| crystal | symmetry | case | functional | calculated minimum direct band gap [eV] |
|---|---|---|---|---|
| InAl3P4 | Pm | at 1.5 GPa | GW (G₀W₀@PBEsol) | 2.444 |
| CdSbS2Br | C2/m | -3% uniaxial strain along [100] | HSE06@PBE | 2.293 |
| SO6I2 | C2/c | +2.25% shear strain between [010] and [100] | PBE+D3(BJ) | 1.984 |
| Sb2Te3 | - | atomically thin sheet, -0.5% biaxial strain in its plane | HSE06 | 1.149 |
| BiSbSeTe2 | Cm | +3% biaxial strain in the (001) plane, other dimensions held | PBE+D3 | 0.216 |
| NaLiNb2O6 | R3 | at 6 GPa | PBE0@PBE | 5.899 |
| TiGeO4 | Cmmm | on the lattice of HfGeO4 | HSE03 | 2.269 |
| InGaS2 | P3m1 | - | r2SCAN+D3(BJ) | 1.468 |